Computed values

## Hf3Au2Al (Fd-3m)
DFT (r2SCAN) results
spectral reflectance R(λ) at 450 nm: 50 %
spectral reflectance R(λ) at 550 nm: 55 %
spectral reflectance R(λ) at 633 nm: 56 %
spectral reflectance R(λ) at 650 nm: 56 %

## intermetallic Zn2Al3 (C2/m)
DFT (r2SCAN) results
spectral reflectance R(λ) at 450 nm: 90 %
spectral reflectance R(λ) at 550 nm: 89 %
spectral reflectance R(λ) at 633 nm: 88 %
spectral reflectance R(λ) at 650 nm: 88 %

## intermetallic IrPdAl2 (P4/mmm)
DFT (r2SCAN) results
spectral reflectance R(λ) at 450 nm: 36 %
spectral reflectance R(λ) at 550 nm: 51 %
spectral reflectance R(λ) at 633 nm: 52 %
spectral reflectance R(λ) at 650 nm: 50 %

## intermetallic Sr4MgIn2 (R-3m)
DFT (r2SCAN) results
spectral reflectance R(λ) at 450 nm: 58 %
spectral reflectance R(λ) at 550 nm: 52 %
spectral reflectance R(λ) at 633 nm: 47 %
spectral reflectance R(λ) at 650 nm: 47 %

## intermetallic Sc5In3 (P6_3/mcm)
DFT (r2SCAN) results
spectral reflectance R(λ) at 450 nm: 40 %
spectral reflectance R(λ) at 550 nm: 46 %
spectral reflectance R(λ) at 633 nm: 54 %
spectral reflectance R(λ) at 650 nm: 57 %

## platinum copper arsenide (Pt3CuAs8) (R-3)
DFT (r2SCAN) results
spectral reflectance R(λ) at 450 nm: 54 %
spectral reflectance R(λ) at 550 nm: 51 %
spectral reflectance R(λ) at 633 nm: 52 %
spectral reflectance R(λ) at 650 nm: 52 %

## intermetallic Sc5Pt4Au (P4/mmm)
DFT (r2SCAN) results
spectral reflectance R(λ) at 450 nm: 16 %
spectral reflectance R(λ) at 550 nm: 46 %
spectral reflectance R(λ) at 633 nm: 63 %
spectral reflectance R(λ) at 650 nm: 65 %

## intermetallic Pd4AuAl (C2/m)
DFT (r2SCAN) results
spectral reflectance R(λ) at 450 nm: 53 %
spectral reflectance R(λ) at 550 nm: 58 %
spectral reflectance R(λ) at 633 nm: 63 %
spectral reflectance R(λ) at 650 nm: 63 %

## intermetallic YCo4In (F-43m)
DFT (r2SCAN) results
spectral reflectance R(λ) at 450 nm: 52 %
spectral reflectance R(λ) at 550 nm: 58 %
spectral reflectance R(λ) at 633 nm: 53 %
spectral reflectance R(λ) at 650 nm: 52 %

## Ba2Cu2Zn15 (R-3m)
DFT (r2SCAN) results
spectral reflectance R(λ) at 450 nm: 70 %
spectral reflectance R(λ) at 550 nm: 71 %
spectral reflectance R(λ) at 633 nm: 68 %
spectral reflectance R(λ) at 650 nm: 68 %

## intermetallic ScNbMo14 (Cmmm)
DFT (r2SCAN) results
spectral reflectance R(λ) at 450 nm: 59 %
spectral reflectance R(λ) at 550 nm: 59 %
spectral reflectance R(λ) at 633 nm: 63 %
spectral reflectance R(λ) at 650 nm: 63 %

## Au6ZnGe2 (C2/m)
DFT (r2SCAN) results
spectral reflectance R(λ) at 450 nm: 65 %
spectral reflectance R(λ) at 550 nm: 70 %
spectral reflectance R(λ) at 633 nm: 71 %
spectral reflectance R(λ) at 650 nm: 72 %

## intermetallic ScZnAl2 (Cmcm)
DFT (r2SCAN) results
spectral reflectance R(λ) at 450 nm: 54 %
spectral reflectance R(λ) at 550 nm: 60 %
spectral reflectance R(λ) at 633 nm: 60 %
spectral reflectance R(λ) at 650 nm: 60 %

## intermetallic Ni2Ga3 (P-3m1)
DFT (r2SCAN) results
spectral reflectance R(λ) at 450 nm: 49 %
spectral reflectance R(λ) at 550 nm: 48 %
spectral reflectance R(λ) at 633 nm: 48 %
spectral reflectance R(λ) at 650 nm: 48 %

## intermetallic ScTiPt6 (P4/mmm)
DFT (r2SCAN) results
spectral reflectance R(λ) at 450 nm: 61 %
spectral reflectance R(λ) at 550 nm: 63 %
spectral reflectance R(λ) at 633 nm: 57 %
spectral reflectance R(λ) at 650 nm: 57 %

## intermetallic TiVTc2 (Fm-3m)
DFT (r2SCAN) results
spectral reflectance R(λ) at 450 nm: 58 %
spectral reflectance R(λ) at 550 nm: 55 %
spectral reflectance R(λ) at 633 nm: 59 %
spectral reflectance R(λ) at 650 nm: 59 %

## intermetallic TiIrPdZn (I-4m2)
DFT (r2SCAN) results
spectral reflectance R(λ) at 450 nm: 53 %
spectral reflectance R(λ) at 550 nm: 53 %
spectral reflectance R(λ) at 633 nm: 53 %
spectral reflectance R(λ) at 650 nm: 53 %

## scandium hafnium carbide (Sc2HfC2) (R-3m)
DFT (r2SCAN) results
spectral reflectance R(λ) at 450 nm: 41 %
spectral reflectance R(λ) at 550 nm: 35 %
spectral reflectance R(λ) at 633 nm: 36 %
spectral reflectance R(λ) at 650 nm: 36 %

## strontium calcium indium nitride (SrCaInN) (Cmcm)
DFT (r2SCAN) results
spectral reflectance R(λ) at 450 nm: 41 %
spectral reflectance R(λ) at 550 nm: 39 %
spectral reflectance R(λ) at 633 nm: 36 %
spectral reflectance R(λ) at 650 nm: 37 %

## AuBi2Se (R-3m)
r²SCAN+rVV10 results
spectral reflectance R(λ) at 450 nm: 77 %
spectral reflectance R(λ) at 550 nm: 77 %
spectral reflectance R(λ) at 633 nm: 70 %
spectral reflectance R(λ) at 650 nm: 68 %

## calcium nickel palladium arsenide (Ca2NiPd3As4) (P-4m2)
DFT (r2SCAN) results
spectral reflectance R(λ) at 450 nm: 31 %
spectral reflectance R(λ) at 550 nm: 47 %
spectral reflectance R(λ) at 633 nm: 62 %
spectral reflectance R(λ) at 650 nm: 64 %

## intermetallic Ta4Nb5Au (P4/mmm)
DFT (r2SCAN) results
spectral reflectance R(λ) at 450 nm: 49 %
spectral reflectance R(λ) at 550 nm: 55 %
spectral reflectance R(λ) at 633 nm: 62 %
spectral reflectance R(λ) at 650 nm: 64 %

## intermetallic Mg6Ir3Zn (C2/m)
DFT (r2SCAN) results
spectral reflectance R(λ) at 450 nm: 47 %
spectral reflectance R(λ) at 550 nm: 49 %
spectral reflectance R(λ) at 633 nm: 51 %
spectral reflectance R(λ) at 650 nm: 51 %

## iota-phase Ce7O12
r²SCAN+U results
spectral reflectance R(λ) at 450 nm: 17 %
spectral reflectance R(λ) at 550 nm: 15 %
spectral reflectance R(λ) at 633 nm: 14 %
spectral reflectance R(λ) at 650 nm: 14 %

## intermetallic La2CuAl2 (C2/m)
DFT (r2SCAN) results
spectral reflectance R(λ) at 450 nm: 60 %
spectral reflectance R(λ) at 550 nm: 60 %
spectral reflectance R(λ) at 633 nm: 59 %
spectral reflectance R(λ) at 650 nm: 60 %

## zirconium silver antimonide (Zr5AgSb3) (P6_3/mcm)
DFT (r2SCAN) results
spectral reflectance R(λ) at 450 nm: 43 %
spectral reflectance R(λ) at 550 nm: 50 %
spectral reflectance R(λ) at 633 nm: 52 %
spectral reflectance R(λ) at 650 nm: 52 %

## Zr3Ga4 (Cmcm)
DFT (r2SCAN) results
spectral reflectance R(λ) at 450 nm: 45 %
spectral reflectance R(λ) at 550 nm: 48 %
spectral reflectance R(λ) at 633 nm: 50 %
spectral reflectance R(λ) at 650 nm: 50 %

## intermetallic Sr5CaMg6 (Immm)
DFT (r2SCAN) results
spectral reflectance R(λ) at 450 nm: 58 %
spectral reflectance R(λ) at 550 nm: 62 %
spectral reflectance R(λ) at 633 nm: 55 %
spectral reflectance R(λ) at 650 nm: 54 %

## intermetallic ZrIrSn (F-43m)
DFT (r2SCAN) results
spectral reflectance R(λ) at 450 nm: 50 %
spectral reflectance R(λ) at 550 nm: 44 %
spectral reflectance R(λ) at 633 nm: 35 %
spectral reflectance R(λ) at 650 nm: 34 %

## intermetallic Pd6CuIn5 (Immm)
DFT (r2SCAN) results
spectral reflectance R(λ) at 450 nm: 38 %
spectral reflectance R(λ) at 550 nm: 44 %
spectral reflectance R(λ) at 633 nm: 65 %
spectral reflectance R(λ) at 650 nm: 69 %

## palladium aluminum silicide (Pd4Al3Si) (R3)
DFT (r2SCAN) results
spectral reflectance R(λ) at 450 nm: 48 %
spectral reflectance R(λ) at 550 nm: 52 %
spectral reflectance R(λ) at 633 nm: 50 %
spectral reflectance R(λ) at 650 nm: 48 %

## BaCuAuSn2 (I-4m2)
DFT (r2SCAN) results
spectral reflectance R(λ) at 450 nm: 53 %
spectral reflectance R(λ) at 550 nm: 50 %
spectral reflectance R(λ) at 633 nm: 46 %
spectral reflectance R(λ) at 650 nm: 46 %